DFT results

formula	space group	case	functional	remark	result
monoclinic WZrPdS₆	Cm	selenium substitutional on sulfur (site 3 of 6), 1 out of 18	GGA-PBE	-	N(E) within ~0.4 eV of EF 0.203 states/eV per atom
RuIrO4	P-421m	-	r²SCAN	-	N(E) within ~0.4 eV of EF 0.457 states/eV per atom
CsCl-type AgMg	-	-	LDA	-	N(E) within ~0.4 eV of EF 0.277 states/eV per atom
tetragonal NiAgSrAs₂	I-4m2	at a (001) biaxial strain of +2%	GGA-PBEsol	-	N(E) within ~0.4 eV of EF 0.397 states/eV per atom
rhombohedral Hf₂Ti₃C₂N₃	R3m	tungsten substitutional on hafnium (site 1 of 2), 1 out of 8	GGA-PBE	-	N(E) within ~0.4 eV of EF 0.322 states/eV per atom
tetragonal In₄CuAg	I422	platinum substitutional on silver, 1 out of 4	LDA	-	N(E) within ~0.4 eV of EF 0.397 states/eV per atom
monoclinic ordered W₀.₂₅Mo₀.₇₅N	Cm	-	r²SCAN	-	N(E) within ~0.4 eV of EF 0.354 states/eV per atom
Ti4CN	Cmmm	neutral Ti vacancy (next to 1 C and 2 N), 24-atom cell	GGA-PBE	-	N(E) within ~0.4 eV of EF 0.672 states/eV per atom
CuGaSeS	P4/mmm	-	GGA-PBEsol	-	N(E) within ~0.4 eV of EF 0.368 states/eV per atom; CuGaSe₂–CuGaS₂ mixing energy (P4/mmm endmembers as reference) 1.323 meV atom⁻¹
orthorhombic Ni₄PtFe₅	Pmmm	cobalt substitutional on nickel (next to 8 Fe, 3 Ni and 1 Pt), 12.5% Co doping	GGA-PBEsol	-	N(E) within ~0.4 eV of EF 0.810 states/eV per atom; spin polarization near the Fermi level -50.05 %; total magnetic moment per cell 34.01 μB; largest on-site spin moment 2.806 μB
In3NPAs	P3m1	neutral N vacancy, 24-atom cell	GGA-PBE	-	N(E) within ~0.4 eV of EF 0.192 states/eV per atom
CdI2-type platinum diselenide	-	antimony substitutional on selenium, 1 out of 18	optB88-vdW	doubtful	N(E) within ~0.4 eV of EF 0.252 states/eV per atom